Simulation summary

Compound & Case & Method & Remark & Result \\
\hline
an isolated pair of neutral S and Br atoms & lowest electronic state found, the interaction energy over the bare nuclei's repulsion & scalar-relativistic r2SCAN & not checked against measurements & screening function (1.8 Å apart) -0.000250; screening function (2 Å apart) -0.000648 \\
an isolated pair of neutral Sr and Cd atoms & lowest electronic state found, the interaction energy over the bare nuclei's repulsion & scalar-relativistic r2SCAN & not checked against measurements & screening function (3.5 Å apart) -1.25e-05 \\
Mn + Tl system (two neutral atoms in free space) & lowest-lying state found, rV(r)/(Z_1Z_2) in atomic units & scalar-relativistic r2SCAN & not checked against measurements & screening function (0.7 Å apart) 0.0187; screening function (0.8 Å apart) 0.0125; screening function (0.9 Å apart) 0.00872 \\
S + Mn system (two neutral atoms in free space) & lowest-lying state found, rV(r)/(Z_1Z_2) in atomic units & scalar-relativistic r2SCAN & not checked against measurements & screening function (1.1 Å apart) 0.00734; screening function (1.2 Å apart) 0.00496; screening function (1.3 Å apart) 0.00318; screening function (1.4 Å apart) 0.00182; screening function (1.5 Å apart) 0.000777; screening function (1.6 Å apart) 3.01e-06 \\
an isolated pair of neutral He and Ge atoms & lowest electronic state found, the interaction energy over the bare nuclei's repulsion & scalar-relativistic r2SCAN & not checked against measurements & screening function (0.07 Å apart) 0.593; screening function (0.1 Å apart) 0.497; screening function (0.125 Å apart) 0.434; screening function (0.15 Å apart) 0.380; screening function (0.2 Å apart) 0.291; screening function (0.25 Å apart) 0.223 \\
Zr + Re system (two neutral atoms in free space) & lowest-lying state found, rV(r)/(Z_1Z_2) in atomic units & scalar-relativistic r2SCAN & not checked against measurements & screening function (0.8 Å apart) 0.0113; screening function (0.9 Å apart) 0.00761; screening function (1 Å apart) 0.00506 \\
an isolated pair of neutral Co and Sr atoms & lowest electronic state found, the interaction energy over the bare nuclei's repulsion & scalar-relativistic r2SCAN & not checked against measurements & screening function (0.6 Å apart) 0.0378; screening function (0.7 Å apart) 0.0253; screening function (0.8 Å apart) 0.0161 \\
Ga + Ta system (two neutral atoms in free space) & lowest-lying state found, rV(r)/(Z_1Z_2) in atomic units & scalar-relativistic r2SCAN & not checked against measurements & screening function (0.8 Å apart) 0.0110; screening function (0.9 Å apart) 0.00745 \\